Calculated properties

- Ni2GeO4 in Fd-3m: MGGAC largest spin moment on one atom 1.708 μB [experiment: ordered moment 2.2 μB (cubic, for Ni, 4.2 K)]
- ScNi2Al3 in P6_3/mmc, no. 194, neutral Al vacancy defect (Vac_Al) (4-fold site), vs. pure elements, 48 atoms/cell: GGA-PBEsol formation energy 1.8 eV
- CaMn2I6 in P-31m, no. 162, Te substitutional on I (Te_I), sublattice concentration 1/18: vdW-DF-C09 net spin moment of the cell 29 μB, largest spin moment on one atom 4.468 μB
- KLi2LuSb2 in P-3m1, no. 164: GGA-PBEsol formation energy -0.7 eV per atom
- Ir3InB in Pm-3m, no. 221, neutral In vacancy defect (Vac_In), supercell size: 40 atoms: DFT-LDA density of states within about 0.4 eV of the Fermi level 0.463 states/eV per atom
- MgHgSn2As4 in I-4, no. 82, Bi substitutional on Sn (Bi_Sn) (site 1 of 2), sublattice concentration 1/8: HSE theoretical gap between filled and empty levels 0.000 eV
- Ca3Ag2Al9 in C2/m, neutral N interstitial, 28-atom cell, from the pure elements: PBEsol+D3(BJ) (remark: doubtful: it includes the strain energy of another functional's geometry) formation energy -1.3 eV
- Y3Ir7Ni2 in C2/m, no. 12, neutral Ir vacancy defect (Vac_Ir) (7-fold site), supercell size: 36 atoms: r²SCAN density of states within about 0.4 eV of the Fermi level 0.763 states/eV per atom
- (11-20)-oriented Y2SiSe surface in R-3m, no. 166, d_slab = 8.1 Å: DFT-LDA (remark: doubtful: it includes the strain energy of another functional's geometry) surface energy 1.5 J/m²
- (100)-oriented GaAlBAs3 surface in Imm2, no. 44, d_slab = 3.8 Å: DFT-LDA electron affinity 4.0 eV
- MnPdTe2 in R3m, no. 160, two-dimensional crystal, thickness of 3 layers: r2SCAN+rVV10 mean distance to the nearest neighbour 2.674 Å, height between the outermost atoms 17.84 Å, mean spacing of the layers 6.957 Å
- Li6Ce2Bi3As in Cm, no. 8: PET-OMat-S (machine-learned potential) formation energy -0.7 eV per atom